r2SCAN+rVV10 gives NiPS3 (R-3) (at 300 K) a cubic forces at classical thermal displacements percent of harmonic of 16, a four phonon percent of heat carrying phonons scattering of 5 and a tunnelling percent of conductivity of 2.
r²SCAN gives CuRuF$_6$ (P$\bar{1}$) (absolute temperature 300 K) a lattice thermal conductivity within one 100 nm grain (a) of 4.7 W/(m K), a lattice thermal conductivity within one 100 nm grain (b) of 3.5 W/(m K) and a lattice thermal conductivity within one 100 nm grain (c) of 6.4 W/(m K).
r²SCAN gives V$_3$GeC (Cmcm) a mean on site force constant (V) of 218 N/m, a mean on site force constant (Ge) of 210 N/m and a mean on site force constant (C) of 282 N/m.
r²SCAN predicts that Zn$_3$BeO$_4$ (I$\bar{4}$2m) has a rms displacement along one axis at 0 K (Zn) of 0.042 Å, a rms displacement along one axis at 0 K (Be) of 0.059 Å and a rms displacement along one axis at 0 K (O) of 0.052 Å.